First-principles data

LAK with a full core hole on r²SCAN geometries run on amorphous InGaZnO₄ (a-InGaZnO₄), O atom (neighbours Ga at 1.94 Å (which has 5 O), In at 2.08 Å (6 O), Zn at 2.12 Å (5 O), In at 2.39 Å (6 O); 2.18 Å from the defect) at an O vacancy (charge +2; the missing O was bonded to 1 In and 3 Zn; nearest metals Zn at 2.0 Å, Zn at 2.1 Å, In at 2.3 Å, Zn at 2.6 Å and In at 3.2 Å), 1 eV broadening, energy scale calibrated to ZnO's measured peak (remark: not checked against measurements; a learned potential made the glass) finished: O K-edge absorption cross section at the 1st of 4 peaks = 1.01 Mb, oxygen K-edge photoabsorption cross section at peak 2 of 4 = 1.10 Mb, O K-edge absorption cross section at the 3rd of 4 peaks = 0.54 Mb, O K-edge XAS peak cross-section (peak 4 of 4) = 0.63 Mb